First-principles data

crystal & system & theory & remark & outward E$_{kin}$ of Cu after escape (estimate for 6.02 eV recoil) [eV] & outward E$_{kin}$ of Cu after escape (estimate for 6.715 eV recoil) [eV] \\
\hline
clean Cu(111) surface after addition of 1.5 F/nm² & recoil ejection of Cu from the surface, kick along the outward normal to the Cu atom, which has 9 Cu-Cu and 1 Cu-F bonds to the surface and lies 1.40 Å below the highest atom, 0.66 nm² cell at 0 K & r2SCAN molecular dynamics & not checked against measurements & 0.34 & 1.10 \\